1. orthorhombic Y₆Pd₅Cu in Cmmm: r2SCAN number of electrons in occupied 4d states per Y atom 2.0, E_F-referenced center of mass of the occupied Y 4d partial DOS -2.35 eV, number of electrons in occupied 4d states per Pd atom 9.3, E_F-referenced center of mass of the occupied Pd 4d partial DOS -3.44 eV, number of electrons in occupied 3d states per Cu atom 9.7, E_F-referenced center of mass of the occupied Cu 3d partial DOS -3.12 eV
2. monoclinic UTe₂I₂ in C2/m: r²SCAN+rVV10 number of electrons in occupied 6d states per U atom 2.5, number of electrons in occupied 5f states per U atom 2.9, U 5f-band center vs. VBM (occupied states) -0.42 eV, number of electrons in occupied 5s states per Te atom 1.8, Te 5s-band center vs. VBM (occupied states) -10.46 eV, number of electrons in occupied 5p states per Te atom 4.1